When B2 MgLa (relaxed using the r2SCAN functional) is calculated with HSE06 + Boltzmann transport with a constant relaxation time (remark: the same calculation in r2SCAN missed its lab check on Hall coefficients for a constant mean free path), the ordinary low-field Hall coefficient RH at 295 K (negative for electrons) is -1.25 ×10⁻¹⁰ m³/C.
We ran r²SCAN + SOC + Boltzmann transport with a constant relaxation time on orthorhombic copper germanide (geometry optimized at the r²SCAN level, axis convention a < c < b) (remark: the same calculation in r2SCAN missed its lab check on Hall coefficients for a constant mean free path) and found that its ordinary RH (B ∥ a, B → 0, 295 K) is 1.40 ×10⁻¹⁰ m³/C, its ordinary RH at 295 K (H ∥ b, low-field limit, negative if electron-like) is 0.498 ×10⁻¹⁰ m³/C, its ordinary Hall coefficient R0 in the low-field limit (T = 295 K, H ∥ c, negative for electrons) is 1.07 ×10⁻¹⁰ m³/C and its direction-averaged initial slope dρ_H/dB of the ordinary Hall resistivity at 295 K (negative if electron-like) is 0.990 ×10⁻¹⁰ m³/C.
When InZr2N MAX phase (relaxed using the r2SCAN functional) is calculated with HSE06 + Boltzmann transport with a constant relaxation time (remark: the same calculation in r2SCAN missed its lab check on Hall coefficients for a constant mean free path), the ordinary RH (B ∥ a, B → 0, 295 K) is -6.64 ×10⁻¹⁰ m³/C, the ordinary Hall coefficient R0 in the low-field limit (T = 295 K, H ∥ c, negative for electrons) is -5.61 ×10⁻¹⁰ m³/C and the direction-averaged initial slope dρ_H/dB of the ordinary Hall resistivity at 295 K (negative if electron-like) is -6.29 ×10⁻¹⁰ m³/C.
We ran r²SCAN + Boltzmann transport with a constant mean free path on PbCa (P4/mmm) (relaxed using the r2SCAN functional) (remark: this method missed its lab check; the lattice has imaginary phonons at 295 K in one or more functionals; the mean Hall coefficient's sign depends on the scattering that is assumed; so anisotropic that a polycrystal's value can lie far from the mean) and found that its ordinary RH (B ∥ a, B → 0, 295 K) is 2.66 ×10⁻¹⁰ m³/C, its ordinary Hall coefficient R0 in the low-field limit (T = 295 K, H ∥ c, negative for electrons) is -1.01 ×10⁻¹⁰ m³/C and its direction-averaged initial slope dρ_H/dB of the ordinary Hall resistivity at 295 K (negative if electron-like) is 1.44 ×10⁻¹⁰ m³/C.
We ran HSE06 + Boltzmann transport with a constant mean free path on Ni2SrSb2 (I4/mmm) (relaxed using the r2SCAN functional) (remark: the same calculation in r2SCAN missed its lab check) and found that its ordinary RH (B ∥ a, B → 0, 295 K) is 1.71 ×10⁻¹⁰ m³/C, its ordinary Hall coefficient R0 in the low-field limit (T = 295 K, H ∥ c, negative for electrons) is -0.573 ×10⁻¹⁰ m³/C and its direction-averaged initial slope dρ_H/dB of the ordinary Hall resistivity at 295 K (negative if electron-like) is 0.946 ×10⁻¹⁰ m³/C.
We ran PBEsol + Boltzmann transport with a constant relaxation time on Li2Si (R-3m) (relaxed using the r2SCAN functional) (remark: the same calculation in r2SCAN missed its lab check on Hall coefficients for a constant mean free path; so anisotropic that a polycrystal's value can lie far from the mean) and found that its ordinary RH (B ∥ a, B → 0, 295 K) is -3.79 ×10⁻¹⁰ m³/C, its ordinary Hall coefficient R0 in the low-field limit (T = 295 K, H ∥ c, negative for electrons) is -0.780 ×10⁻¹⁰ m³/C and its direction-averaged initial slope dρ_H/dB of the ordinary Hall resistivity at 295 K (negative if electron-like) is -2.79 ×10⁻¹⁰ m³/C.
When MoSi2-type ZnTi2 (I4/mmm) (relaxed using the r2SCAN functional) is calculated with LAK + Boltzmann transport with a constant relaxation time (remark: the same calculation in r2SCAN missed its lab check on Hall coefficients for a constant mean free path), the ordinary RH (B ∥ a, B → 0, 295 K) is -1.03 ×10⁻¹⁰ m³/C, the ordinary Hall coefficient R0 in the low-field limit (T = 295 K, H ∥ c, negative for electrons) is -0.560 ×10⁻¹⁰ m³/C and the direction-averaged initial slope dρ_H/dB of the ordinary Hall resistivity at 295 K (negative if electron-like) is -0.873 ×10⁻¹⁰ m³/C.
We ran HSE06 + Boltzmann transport with a constant mean free path on SrPd2P2 (I4/mmm) (r2SCAN structure) (remark: the same calculation in r2SCAN missed its lab check; the mean Hall coefficient's sign depends on the scattering that is assumed) and found that its ordinary RH (B ∥ a, B → 0, 295 K) is 0.241 ×10⁻¹⁰ m³/C, its ordinary Hall coefficient R0 in the low-field limit (T = 295 K, H ∥ c, negative for electrons) is 0.254 ×10⁻¹⁰ m³/C and its direction-averaged initial slope dρ_H/dB of the ordinary Hall resistivity at 295 K (negative if electron-like) is 0.245 ×10⁻¹⁰ m³/C.
When PtCaAs (I41md) (relaxed using the r2SCAN functional) is calculated with r²SCAN + SOC + Boltzmann transport with a constant mean free path (remark: the same calculation in r2SCAN missed its lab check; a component's sign depends on the scattering that is assumed; so anisotropic that a polycrystal's value can lie far from the mean), the ordinary RH (B ∥ a, B → 0, 295 K) is 6.34 ×10⁻¹⁰ m³/C, the ordinary Hall coefficient R0 in the low-field limit (T = 295 K, H ∥ c, negative for electrons) is 0.530 ×10⁻¹⁰ m³/C and the direction-averaged initial slope dρ_H/dB of the ordinary Hall resistivity at 295 K (negative if electron-like) is 4.40 ×10⁻¹⁰ m³/C.
When Nb4SrO6 (P4/mmm) (relaxed using the r2SCAN functional) is calculated with PBEsol + Boltzmann transport with a constant mean free path (remark: the same calculation in r2SCAN missed its lab check; the mean Hall coefficient's sign depends on the scattering that is assumed; so anisotropic that a polycrystal's value can lie far from the mean; numerically unsure, as it hardly conducts in one direction), the ordinary RH (B ∥ a, B → 0, 295 K) is -0.174 ×10⁻¹⁰ m³/C, the ordinary Hall coefficient R0 in the low-field limit (T = 295 K, H ∥ c, negative for electrons) is -2.49 ×10⁻¹⁰ m³/C and the direction-averaged initial slope dρ_H/dB of the ordinary Hall resistivity at 295 K (negative if electron-like) is -0.946 ×10⁻¹⁰ m³/C.
When CsCl-type PdLi (Pm-3m) (relaxed using the r2SCAN functional) is calculated with r²SCAN + SOC + Boltzmann transport with a constant relaxation time (remark: the same calculation in r2SCAN missed its lab check on Hall coefficients for a constant mean free path), the ordinary low-field Hall coefficient RH at 295 K (negative for electrons) is -1.44 ×10⁻¹⁰ m³/C.
We ran PBEsol + Boltzmann transport with a constant mean free path on Sn4Zn2Li3 (P63/mmc) (relaxed using the r2SCAN functional) (remark: the same calculation in r2SCAN missed its lab check) and found that its ordinary RH (B ∥ a, B → 0, 295 K) is 11.5 ×10⁻¹⁰ m³/C, its ordinary Hall coefficient R0 in the low-field limit (T = 295 K, H ∥ c, negative for electrons) is 13.2 ×10⁻¹⁰ m³/C and its direction-averaged initial slope dρ_H/dB of the ordinary Hall resistivity at 295 K (negative if electron-like) is 12.0 ×10⁻¹⁰ m³/C.
When hafnium diarsenide (Pnma) (r²SCAN geometry, b < a < c setting) is calculated with LAK + Boltzmann transport with a constant mean free path (remark: the same calculation in r2SCAN missed its lab check; a component's sign depends on the scattering that is assumed; so anisotropic that a polycrystal's value can lie far from the mean), the ordinary RH (B ∥ a, B → 0, 295 K) is 49.4 ×10⁻¹⁰ m³/C, the ordinary RH at 295 K (H ∥ b, low-field limit, negative if electron-like) is -48.4 ×10⁻¹⁰ m³/C, the ordinary Hall coefficient R0 in the low-field limit (T = 295 K, H ∥ c, negative for electrons) is 5.59 ×10⁻¹⁰ m³/C and the direction-averaged initial slope dρ_H/dB of the ordinary Hall resistivity at 295 K (negative if electron-like) is 2.18 ×10⁻¹⁰ m³/C.
We ran PBEsol + Boltzmann transport with a constant mean free path on InAg2Mg (Fm-3m) (relaxed using the r2SCAN functional) (remark: the same calculation in r2SCAN missed its lab check; the lattice has imaginary phonons at 295 K in one or more functionals) and found that its ordinary low-field Hall coefficient RH at 295 K (negative for electrons) is 2.25 ×10⁻¹⁰ m³/C.
We ran HSE06 + Boltzmann transport with a constant relaxation time on AuLaSb (P63/mmc) (relaxed using the r2SCAN functional) (remark: the same calculation in r2SCAN missed its lab check on Hall coefficients for a constant mean free path; without dispersion, so weakly bound layers or chains may lie too far apart; its Fermi surface is small, so slight doping could change this greatly; this method found a gap on its coarse mesh, which may be false) and found that its ordinary RH (B ∥ a, B → 0, 295 K) is 228 ×10⁻¹⁰ m³/C, its ordinary Hall coefficient R0 in the low-field limit (T = 295 K, H ∥ c, negative for electrons) is 388 ×10⁻¹⁰ m³/C and its direction-averaged initial slope dρ_H/dB of the ordinary Hall resistivity at 295 K (negative if electron-like) is 282 ×10⁻¹⁰ m³/C.
We ran PBEsol + Boltzmann transport with a constant mean free path on RhLaSi3 (I4mm) (relaxed using the r2SCAN functional) (remark: the same calculation in r2SCAN missed its lab check) and found that its ordinary RH (B ∥ a, B → 0, 295 K) is 0.349 ×10⁻¹⁰ m³/C, its ordinary Hall coefficient R0 in the low-field limit (T = 295 K, H ∥ c, negative for electrons) is 3.13 ×10⁻¹⁰ m³/C and its direction-averaged initial slope dρ_H/dB of the ordinary Hall resistivity at 295 K (negative if electron-like) is 1.28 ×10⁻¹⁰ m³/C.
We ran LAK + Boltzmann transport with a constant relaxation time on LuCu5 (F-43m) (r2SCAN structure) (remark: the same calculation in r2SCAN missed its lab check on Hall coefficients for a constant mean free path) and found that its ordinary low-field Hall coefficient RH at 295 K (negative for electrons) is 2.20 ×10⁻¹⁰ m³/C.
We ran HSE06 + Boltzmann transport with a constant relaxation time on MoPt2-type Pt2W (structure optimized with r2SCAN, axes chosen so that c > b > a) (remark: the same calculation in r2SCAN missed its lab check on Hall coefficients for a constant mean free path; so anisotropic that a polycrystal's value can lie far from the mean) and found that its ordinary RH (B ∥ a, B → 0, 295 K) is 4.77 ×10⁻¹⁰ m³/C, its ordinary RH at 295 K (H ∥ b, low-field limit, negative if electron-like) is 1.03 ×10⁻¹⁰ m³/C, its ordinary Hall coefficient R0 in the low-field limit (T = 295 K, H ∥ c, negative for electrons) is 1.65 ×10⁻¹⁰ m³/C and its direction-averaged initial slope dρ_H/dB of the ordinary Hall resistivity at 295 K (negative if electron-like) is 2.48 ×10⁻¹⁰ m³/C.
When Hf2Pd (I4/mmm) (r2SCAN structure) is calculated with r²SCAN + SOC + Boltzmann transport with a constant relaxation time (remark: the same calculation in r2SCAN missed its lab check on Hall coefficients for a constant mean free path), the ordinary RH (B ∥ a, B → 0, 295 K) is 1.92 ×10⁻¹⁰ m³/C, the ordinary Hall coefficient R0 in the low-field limit (T = 295 K, H ∥ c, negative for electrons) is -2.07 ×10⁻¹⁰ m³/C and the direction-averaged initial slope dρ_H/dB of the ordinary Hall resistivity at 295 K (negative if electron-like) is 0.591 ×10⁻¹⁰ m³/C.
We ran PBEsol + Boltzmann transport with a constant mean free path on ZrTiAs (I4/mmm) (r2SCAN structure) (remark: the same calculation in r2SCAN missed its lab check; so anisotropic that a polycrystal's value can lie far from the mean) and found that its ordinary RH (B ∥ a, B → 0, 295 K) is 6.74 ×10⁻¹⁰ m³/C, its ordinary Hall coefficient R0 in the low-field limit (T = 295 K, H ∥ c, negative for electrons) is 0.890 ×10⁻¹⁰ m³/C and its direction-averaged initial slope dρ_H/dB of the ordinary Hall resistivity at 295 K (negative if electron-like) is 4.79 ×10⁻¹⁰ m³/C.
When Ti2GaC MAX phase (P63/mmc) (r2SCAN structure) is calculated with r²SCAN + Boltzmann transport with a constant mean free path (remark: this method missed its lab check; the mean Hall coefficient's sign depends on the scattering that is assumed; the bands' parts of the mean Hall coefficient nearly cancel, so unequal scattering could change even its sign; so anisotropic that a polycrystal's value can lie far from the mean), the ordinary RH (B ∥ a, B → 0, 295 K) is 0.351 ×10⁻¹⁰ m³/C, the ordinary Hall coefficient R0 in the low-field limit (T = 295 K, H ∥ c, negative for electrons) is 2.07 ×10⁻¹⁰ m³/C and the direction-averaged initial slope dρ_H/dB of the ordinary Hall resistivity at 295 K (negative if electron-like) is 0.925 ×10⁻¹⁰ m³/C.
When Pd2SrSi2 (I4/mmm) (relaxed using the r2SCAN functional) is calculated with LAK + Boltzmann transport with a constant relaxation time (remark: the same calculation in r2SCAN missed its lab check on Hall coefficients for a constant mean free path; a component's sign depends on the scattering that is assumed), the ordinary RH (B ∥ a, B → 0, 295 K) is 1.10 ×10⁻¹⁰ m³/C, the ordinary Hall coefficient R0 in the low-field limit (T = 295 K, H ∥ c, negative for electrons) is -0.584 ×10⁻¹⁰ m³/C and the direction-averaged initial slope dρ_H/dB of the ordinary Hall resistivity at 295 K (negative if electron-like) is 0.539 ×10⁻¹⁰ m³/C.
We ran HSE06 + Boltzmann transport with a constant mean free path on Os2SrP2 (I4/mmm) (relaxed using the r2SCAN functional) (remark: the same calculation in r2SCAN missed its lab check) and found that its ordinary RH (B ∥ a, B → 0, 295 K) is 4.95 ×10⁻¹⁰ m³/C, its ordinary Hall coefficient R0 in the low-field limit (T = 295 K, H ∥ c, negative for electrons) is -5.70 ×10⁻¹⁰ m³/C and its direction-averaged initial slope dρ_H/dB of the ordinary Hall resistivity at 295 K (negative if electron-like) is 1.40 ×10⁻¹⁰ m³/C.
We ran HSE06 + Boltzmann transport with a constant relaxation time on Pb4Pt (P4/nbm) (relaxed using the r2SCAN functional) (remark: the same calculation in r2SCAN missed its lab check on Hall coefficients for a constant mean free path; the mean Hall coefficient's sign depends on the scattering that is assumed) and found that its ordinary RH (B ∥ a, B → 0, 295 K) is 1.00 ×10⁻¹⁰ m³/C, its ordinary Hall coefficient R0 in the low-field limit (T = 295 K, H ∥ c, negative for electrons) is -2.66 ×10⁻¹⁰ m³/C and its direction-averaged initial slope dρ_H/dB of the ordinary Hall resistivity at 295 K (negative if electron-like) is -0.218 ×10⁻¹⁰ m³/C.
When L12 lanthanum tristannide (Pm-3m) (relaxed using the r2SCAN functional) is calculated with r²SCAN + SOC + Boltzmann transport with a constant relaxation time (remark: the same calculation in r2SCAN missed its lab check on Hall coefficients for a constant mean free path), the ordinary low-field Hall coefficient RH at 295 K (negative for electrons) is 0.400 ×10⁻¹⁰ m³/C.
We ran LAK + Boltzmann transport with a constant mean free path on beta1-ZnPd (relaxed using the r2SCAN functional) (remark: the same calculation in r2SCAN missed its lab check; the mean Hall coefficient's sign depends on the scattering that is assumed; so anisotropic that a polycrystal's value can lie far from the mean) and found that its ordinary RH (B ∥ a, B → 0, 295 K) is -0.427 ×10⁻¹⁰ m³/C, its ordinary Hall coefficient R0 in the low-field limit (T = 295 K, H ∥ c, negative for electrons) is 0.572 ×10⁻¹⁰ m³/C and its direction-averaged initial slope dρ_H/dB of the ordinary Hall resistivity at 295 K (negative if electron-like) is -0.094 ×10⁻¹⁰ m³/C.
When InHg10Ba3 (Immm) (structure optimized with r2SCAN, axes chosen so that c > b > a) is calculated with PBEsol + Boltzmann transport with a constant mean free path (remark: the same calculation in r2SCAN missed its lab check; a component's sign depends on the scattering that is assumed), the ordinary RH (B ∥ a, B → 0, 295 K) is 0.847 ×10⁻¹⁰ m³/C, the ordinary RH at 295 K (H ∥ b, low-field limit, negative if electron-like) is 1.69 ×10⁻¹⁰ m³/C, the ordinary Hall coefficient R0 in the low-field limit (T = 295 K, H ∥ c, negative for electrons) is -2.60 ×10⁻¹⁰ m³/C and the direction-averaged initial slope dρ_H/dB of the ordinary Hall resistivity at 295 K (negative if electron-like) is -0.023 ×10⁻¹⁰ m³/C.
We ran PBEsol + Boltzmann transport with a constant relaxation time on Sn3Pd (Cmce) (r²SCAN geometry, b < c < a setting) (remark: the same calculation in r2SCAN missed its lab check on Hall coefficients for a constant mean free path) and found that its ordinary RH (B ∥ a, B → 0, 295 K) is -5.52 ×10⁻¹⁰ m³/C, its ordinary RH at 295 K (H ∥ b, low-field limit, negative if electron-like) is 0.849 ×10⁻¹⁰ m³/C, its ordinary Hall coefficient R0 in the low-field limit (T = 295 K, H ∥ c, negative for electrons) is -1.52 ×10⁻¹⁰ m³/C and its direction-averaged initial slope dρ_H/dB of the ordinary Hall resistivity at 295 K (negative if electron-like) is -2.06 ×10⁻¹⁰ m³/C.
We ran LAK + Boltzmann transport with a constant relaxation time on shandite-type Tl2Pd3S2 (relaxed using the r2SCAN functional) (remark: the same calculation in r2SCAN missed its lab check on Hall coefficients for a constant mean free path; a component's sign depends on the scattering that is assumed) and found that its ordinary RH (B ∥ a, B → 0, 295 K) is -4.74 ×10⁻¹⁰ m³/C, its ordinary Hall coefficient R0 in the low-field limit (T = 295 K, H ∥ c, negative for electrons) is -0.210 ×10⁻¹⁰ m³/C and its direction-averaged initial slope dρ_H/dB of the ordinary Hall resistivity at 295 K (negative if electron-like) is -3.23 ×10⁻¹⁰ m³/C.
We ran r²SCAN + Boltzmann transport with electron-phonon scattering on rocksalt scandium antimonide (Fm-3m) (remark: this method missed its lab check on Hall coefficients for a constant mean free path; without dispersion, so weakly bound layers or chains may lie too far apart) and found that its ordinary low-field Hall coefficient RH at 295 K (negative for electrons) is 4.17 ×10⁻¹⁰ m³/C and its 295 K carrier Hall mobility (phonon scattering only) is 25 cm²/(V s).
We ran HSE06 + Boltzmann transport with a constant relaxation time on PdScSi (Pnma) (r²SCAN geometry, b < a < c setting) (remark: the same calculation in r2SCAN missed its lab check on Hall coefficients for a constant mean free path; so anisotropic that a polycrystal's value can lie far from the mean) and found that its ordinary RH (B ∥ a, B → 0, 295 K) is 4.67 ×10⁻¹⁰ m³/C, its ordinary RH at 295 K (H ∥ b, low-field limit, negative if electron-like) is 4.02 ×10⁻¹⁰ m³/C, its ordinary Hall coefficient R0 in the low-field limit (T = 295 K, H ∥ c, negative for electrons) is 4.02 ×10⁻¹⁰ m³/C and its direction-averaged initial slope dρ_H/dB of the ordinary Hall resistivity at 295 K (negative if electron-like) is 4.23 ×10⁻¹⁰ m³/C.
When Zn7Nb6 (R-3m) (relaxed using the r2SCAN functional) is calculated with PBEsol + Boltzmann transport with a constant mean free path (remark: the same calculation in r2SCAN missed its lab check), the ordinary RH (B ∥ a, B → 0, 295 K) is 5.48 ×10⁻¹⁰ m³/C, the ordinary Hall coefficient R0 in the low-field limit (T = 295 K, H ∥ c, negative for electrons) is -21.5 ×10⁻¹⁰ m³/C and the direction-averaged initial slope dρ_H/dB of the ordinary Hall resistivity at 295 K (negative if electron-like) is -3.50 ×10⁻¹⁰ m³/C.